Calculated properties

With r2SCAN, we obtain for an O atom (bonded to 1 In, 1 Ga and 2 Zn; 3.85 Å from the defect) at interstitial H (charge -1; as a hydroxyl; nearest metals Zn at 2.6 Å, In at 2.7 Å, In at 2.7 Å, In at 2.8 Å and Zn at 3.0 Å) in amorphous In-Ga-Zn-O (In:Ga:Zn = 2:1:2) (remark: such values missed their lab check; a learned potential made the glass; metals trap two of the electrons, and in HSE06 such forms are almost never as stable as charge +1; includes a lasting rearrangement of the glass) a quadrupole coupling C_Q of ¹⁷O of -2.37 MHz and a field-gradient asymmetry η of 0.86.
Calculations on an O atom (bonded to 2 Ga and 1 Zn; 3.30 Å from the defect) at an O vacancy (charge +2; the missing O was bonded to 1 Ga and 3 Zn; nearest metals Zn at 2.1 Å, Ga at 2.3 Å, Zn at 2.5 Å, Zn at 2.6 Å and Zn at 3.1 Å) in amorphous In-Ga-Zn-O (In:Ga:Zn = 1:3:6) with r2SCAN (remark: not checked against measurements; a learned potential made the glass; includes a lasting rearrangement of the glass; without the cell's charged background, about 0.2 eV higher per unit of positive charge; with the core hole its sign may differ) yield an initial-state O 1s binding-energy shift (relative to its element's mean in the defect-free film) of -0.03 eV and an initial-state O 1s binding-energy shift (relative to the same atom without the defect) of -0.20 eV.
Calculations on an O atom (bonded to 3 In and 1 Zn; 3.49 Å from the defect) at an O vacancy (charge 0; the missing O was bonded to 3 In and 1 Zn; nearest metals In at 2.0 Å, In at 2.4 Å, Zn at 2.6 Å, In at 2.8 Å and Zn at 3.4 Å) in In-Zn-O in the amorphous phase (In:Zn at. ratio 1:1) with r2SCAN (remark: not checked against measurements; a learned potential made the glass; with the core hole its sign may differ) yield an initial-state O 1s binding-energy shift (relative to its element's mean in the defect-free film) of -0.22 eV and an initial-state O 1s binding-energy shift (relative to the same atom without the defect) of 0.05 eV.
Calculations on a (110)-oriented TiO2/HfO2 superlattice in the rutile structure (3 and 1 cation planes in turn, stress-free, space group Pm, the ideal rutile cell's axes a ≤ b, single domain at 0 K and fixed strain) with r2SCAN+rVV10 with PBEsol's Born charges and ε∞ (remark: this method missed its lab check; the rutile cell can't hold a distortion that may lower it; the cell is polar, so this may be a frozen ferroelectric's response; undoped rutile TiO2 comes out much too soft) yield a mean static permittivity of 118, a static permittivity normal to the layers of 82.7, a static permittivity along a of 58.2, a static permittivity along b of 58.2 and a static permittivity along c of 238.